Task: estimate the LAK on r2SCAN geometries result for an O atom (bonded to 1 Ga and 2 Zn; 2.74 Å from the defect) at an O vacancy holding one H (charge -1; as H on metal; the missing O was bonded to 1 In and 3 Zn; nearest metals Zn at 1.7 Å, In at 2.0 Å, Zn at 2.3 Å, Zn at 3.1 Å and Zn at 3.2 Å) in low-density amorphous structure of InGaZnO4 at 4.75 grams per cubic centimetre (remark: such values missed their lab check; a learned potential made the glass; it may ionize in a larger cell; metals trap two of the electrons, and in HSE06 such forms are almost never as stable as charge +1).
Answer: nuclear quadrupole coupling constant C_Q of ¹⁷O 5.07 MHz

Q: What does one-shot HSE06 on r2SCAN+rVV10 orbitals and geometries give for the 6-cation-layer rutile (P42/mnm) TiO2(101) slab in vacuum (2×1 cell, with 3 H2O taken up on each face per 50 Å² cell) (remark: not checked against measurements; sensitive to the arrangement of H)?
A: The Δ(E_vac − E_VBM) relative to the bare film (bulk VBM, mean of the two faces) is -0.69 eV.